model SiOCH: methylated a-SiO2, 2.8 Si-CH3 nm⁻², 1.4 OH nm⁻², reaction C-H* + RuO4 → C-(RuO4·H)* at a full inhibitor layer of (dimethylamino)dimethyl(octyl)silane (bound by SiMe2(nOct)(NMe2) + H* → SiC10H23* + C2H7N; 0.7 per nm²), 1.45 nm² periodic slab model by optB88-vdW//r2SCAN+rVV10 (remark: not checked against measurements; an unconfirmed saddle; one patch of a glass that a learned potential made; the slab may have a lower form) => ΔETS (vs. separated reactants) 0.71 eV, surface reaction barrier starting from the adsorbed state 1.22 eV, increase in TS energy caused by the inhibitor, relative to the uninhibited surface, each at its best site 0.02 eV